Simulation summary

Task: estimate the r2SCAN result for Sc2Ti8C9 in C2/m.
Answer: mean atomic volume 11.2 Å3/atom

Task: estimate the r2SCAN result for MoPt8 in I4/mmm.
Answer: mean atomic volume 15.2 Å3/atom

Task: estimate the r2SCAN result for Y2TeSe2 in R-3m.
Answer: mean atomic volume 31.9 Å3/atom

Task: estimate the r2SCAN result for SrZr2CN2 in P-3m1.
Answer: mean atomic volume 14.1 Å3/atom

Q: What does HSEsol give for CuGaSnSeS3 in P1?
A: The mean atomic volume is 22.1 Å3/atom.

Q: What does r2SCAN+rVV10 give for Pb7HTe7 in P1?
A: The mean atomic volume is 32.6 Å3/atom.

Task: estimate the r2SCAN result for PtTi35N36 in P4/mmm.
Answer: mean atomic volume 9.5 Å3/atom

Q: What does r2SCAN give for KBa4O4 in I4/m (nonmagnetic calculation)?
A: The mean atomic volume is 24.7 Å3/atom.